First-principles data

crystal & case & theory & remark & ⁶⁷Zn quadrupolar coupling constant C_Q [MHz] \\
\hline
amorphous ternary oxide containing indium and zinc in a mole ratio of 1 to 3 & Zn atom (bonded to 4 O; 3.56 Å from the defect) at two interstitial H from a split H2 (charge 0; as one H on metal and a hydroxyl; the metals nearest to either H are Zn at 1.6 Å, Zn at 2.3 Å, Zn at 2.4 Å, Zn at 2.4 Å and Zn at 2.6 Å) & HSE06 on r2SCAN geometries & such values missed their lab check; a learned potential made the glass & -15.2 \\
amorphous In-Ga-Zn oxide (In:Ga:Zn = 1:3:6) & Zn atom (bonded to 4 O; 2.34 Å from the defect) at an O vacancy with one H 2.4 Å away (charge -1; as H on metal; the missing O was bonded to 2 In, 1 Ga and 1 Zn; the metals nearest to the vacant site are In at 1.7 Å, Ga at 1.9 Å, Zn at 2.3 Å, In at 2.6 Å and Zn at 3.4 Å) & HSE06 on r2SCAN geometries & such values missed their lab check; a learned potential made the glass; it may ionize in a larger cell; metals trap two of the electrons, and in HSE06 such forms are almost never as stable as charge +1 & 40.4 \\